Computed values

HfZrCN [Pmm2] by LDA → energy of formation -1.48 eV per atom
Si$_3$Al$_5$ [Cmmm] by r²SCAN → volume 15.1 Å³ per atom
YZrCu$_2$Ga$_2$ [P$\bar{6}$m2] by r²SCAN → lowest optical phonon at the zone centre (negative if imaginary) 74.84 cm⁻¹
NbAl [Pnma] by PET-OMAD-S (machine-learned potential) → energy of formation -0.24 eV per atom
RuAl$_7$ [P$\bar{1}$] by PET-OMAD-S (machine-learned potential) → volume 15.0 Å³ per atom
HgCu$_4$ [I4/m], uniaxially strained by +2% along [110] by r²SCAN → volume 13.4 Å³ per atom
WCoIrRh [I$\bar{4}$m2] by r²SCAN → density of states within about 0.2 eV of the Fermi level 0.441 states/eV per atom, mean Fermi velocity 5.302 10⁵ m/s, spin polarisation near the Fermi level -6.86 %, largest spin moment on one atom 1.799 μB
ordered Hg$_{0.75}$Zn$_{0.25}$Se$_{0.25}$Te$_{0.75}$ [R3m] by PET-OMAD-S (machine-learned potential) → bulk modulus 45 GPa
W$_2$TiB$_2$ [P4/mbm] by HSE06 → energy of formation -0.64 eV per atom
Pt$_4$Ag$_3$ [I4/mmm] by r²SCAN (remark: without LO-TO splitting) → top optical phonon 176 cm⁻¹
CsAuPbTe2 [Cmme] by HSE06 → volume 42.1 Å³ per atom
InGa3AlSb5 [R3m] by optB88-vdW (remark: doubtful: it includes the strain energy of another functional's geometry) → energy of formation -0.14 eV per atom